{"formula": "hexagonal Nb2Ti3Ge3", "sg": "No. 193", "case": "neutral missing Ge atom, 32-atom host supercell, chemical potentials taken from the elemental phases", "xc": "r²SCAN", "formation enthalpy [eV]": 3.78}
{"formula": "Co4Cu", "sg": "R-3m", "xc": "PBEsol", "calculated energy gap [eV]": 0.00}
{"formula": "cubic GaCoRuV", "sg": "No. 216", "xc": "PBEsol+DMFT", "maximum long-time d-shell magnetic moment in the paramagnetic phase [Bohr magnetons]": 0.582, "maximum instantaneous local moment of a d shell [Bohr magnetons]": 1.792}
{"formula": "rhombohedral InCdSbSe", "sg": "No. 160", "case": "(11-20) facet, 6.7 Å thick film", "xc": "HSE06", "calculated energy gap [eV]": 1.61}
{"formula": "cation-ordered rock-salt NbLi3O4", "case": "Al-on-Nb substitution, substituted fraction x = 1/4", "xc": "r²SCAN", "substitution energy [eV]": 5.03}
{"formula": "tetragonal CuRh5Sc2B2", "sg": "No. 127", "case": "neutral Cu-on-Rh antisite defect (4-fold site), 40-atom host supercell, chemical potentials taken from the elemental phases", "xc": "LDA", "remark": "doubtful: it includes the strain energy of another functional's geometry", "formation enthalpy [eV]": 1.20}
{"formula": "CuWTi", "case": "(100) surface slab, approximately 8 Å thick, indexed in the ordered unit cell, with Ni on the outermost Cu sites", "xc": "HSE12s", "calculated energy gap [eV]": 0.00}
{"formula": "YTaGe", "sg": "P4/nmm", "case": "Ga substituting for Ge, 1 in 8", "xc": "r²SCAN+SOC", "substitution energy [eV]": 0.73}
{"formula": "trigonal SnAuPdSb", "sg": "No. 156", "xc": "OFR2", "remark": "doubtful: it includes the strain energy of another functional's geometry", "E_form [eV atom⁻¹]": -0.30}
{"formula": "AuCu4Zn4", "sg": "I4/mmm", "case": "In substituting for Zn, 1 in 12", "xc": "HSE06", "remark": "doubtful", "substitution energy [eV]": 0.38}
{"formula": "tetragonal Al2NbTi", "sg": "No. 123", "case": "Ta-on-Nb substitution, substituted fraction x = 1/8", "xc": "HSE06", "substitution energy [eV]": 0.23}
{"formula": "cubic ZrB12", "sg": "No. 225", "case": "(001) facet, 3.7 Å thick film", "xc": "r²SCAN", "electronic density of states near the Fermi level (within about 0.2 eV) [states/eV per atom]": 0.464}
{"formula": "CdB2", "sg": "P6/mmm", "xc": "PBEsol", "average volume per atom [Å³/atom]": 10.9}
{"formula": "tetragonal NiCaCN", "sg": "No. 129", "xc": "PBEsol", "lowest q = 0 optical phonon frequency ν_opt (minus sign if imaginary) [cm^-1]": 148.9}
{"formula": "InAl3As3Sb", "sg": "R3m", "case": "(11-20) surface, 6.3 Å film", "xc": "HSE06", "mean NN distance [Å]": 2.492, "film thickness (nucleus to nucleus) [Å]": 4.935, "shortest interatomic distance d_min [Å]": 2.420}
{"formula": "rhombohedral Y8Sb3Te4S", "sg": "No. 166", "xc": "HISS", "electronic density of states near the Fermi level (within about 0.4 eV) [states/eV per atom]": 0.355}